With HSE06 ΔSCF on r²SCAN+rVV10 geometries, we obtain for a Si atom (in C2H7OSi; bonded to O and 2 C, and to O of the surface) of the adsorbed product of the step O-SiMe2(NMe2)* + H2O → O-SiMe2(OH)* + HNMe2 (earlier: SiMe2(NMe2)2 binds at O-H and loses NMe2 as HNMe2) on α-cristobalite SiO2(101) with 4.9 single silanols per nm² (coverage 0.61 per nm²) (remark: not checked against measurements; the product may have lower forms) a Si 2p3/2 binding energy shift with respect to Si bound to 2 N and 2 C in gas-phase bis(dimethylamino)dimethylsilane of 1.31 eV.

With r²SCAN ΔSCF on r²SCAN+rVV10 geometries, we obtain for a Si atom (in C2H6FSi; bonded to F and 2 C, and to O of the surface) of reacted SiMe3F (split into C2H6FSi (on Al and O) and CH3 (on Al)) on clean (0001) face of Al2O3 in the alpha phase (coverage = 0.73/nm2) (remark: not checked against measurements; other products may be lower) a core-level Si 2p3/2 binding-energy shift (relative to Si bonded to F and 3 C in gaseous SiMe3F) of 0.62 eV, an initial-state part of the Si 2p3/2 shift (relative to Si bonded to F and 3 C in gaseous SiMe3F) of 1.63 eV and a final-state (screening) part of the Si 2p3/2 shift (relative to Si bonded to F and 3 C in gaseous SiMe3F) of -1.01 eV.